DFT results

Formula  Symmetry  Case  Theory  Remark  Result
CuGeAsS  #160  -  r²SCAN+D3(BJ)+SOC  -  density of electronic states g(E) within roughly 0.4 eV on either side of the Fermi level 0.084 states/eV per atom
Ga4AlAsSb4  Cm  -  GGA-PBEsol  -  density of electronic states g(E) within roughly 0.4 eV on either side of the Fermi level 0.051 states/eV per atom
LaTiAlGe$_{2}$  #119  $\mathrm{V_{Ti}}^{×}$, simulation box of 25 atoms  GGA-PBEsol  -  density of electronic states g(E) within roughly 0.4 eV on either side of the Fermi level 0.656 states/eV per atom
In$_{2}$AlSb$_{3}$  #59  $\mathrm{Al_{i}}^{×}$, simulation box of 24 atoms  HSE12s  -  density of electronic states g(E) within roughly 0.4 eV on either side of the Fermi level 0.325 states/eV per atom
Sr5Pd2Sn  Fmmm  neutral Sn interstitial, 32-atom cell  HISS  doubtful: a label or description may not fit the structure that was computed  density of electronic states g(E) within roughly 0.4 eV on either side of the Fermi level 0.429 states/eV per atom
PtSSe  #156  -  LDA  -  density of electronic states g(E) within roughly 0.4 eV on either side of the Fermi level 0.177 states/eV per atom
LaPdGeP  #129  $\mathrm{V_{La}}^{×}$, simulation box of 32 atoms  GGA-PBEsol  -  density of electronic states g(E) within roughly 0.4 eV on either side of the Fermi level 0.517 states/eV per atom
ScAgGe  #187  $\mathrm{Ga_{Ge}}$, 1/12 substitution  GGA-PBEsol  -  density of electronic states g(E) within roughly 0.4 eV on either side of the Fermi level 0.378 states/eV per atom
Sr$_{2}$LaFe$_{3}$O$_{9}$  #164  $\mathrm{Ru_{Fe}}$ (site 1 of 2), 1/9 substitution  r²SCAN+rVV10  -  density of electronic states g(E) within roughly 0.4 eV on either side of the Fermi level 0.214 states/eV per atom; spin polarization P close to the Fermi level -18.29 %; total spin magnetic moment of the cell 35.23 μ_B; maximum local spin moment 3.439 μ_B
ZrNbGa  I4/mmm  Al substituting for Ga, 1 in 10  r²SCAN+SOC  -  density of electronic states g(E) within roughly 0.4 eV on either side of the Fermi level 0.754 states/eV per atom
Sc$_{7}$P$_{3}$  #186  $\mathrm{W_{Sc}}$ (site 1 of 3), 1/28 substitution  vdW-DF2  -  density of electronic states g(E) within roughly 0.4 eV on either side of the Fermi level 0.970 states/eV per atom
HfTiGe  #157  $\mathrm{Mo_{Hf}}$, 1/9 substitution  GGA-PBEsol  -  density of electronic states g(E) within roughly 0.4 eV on either side of the Fermi level 0.537 states/eV per atom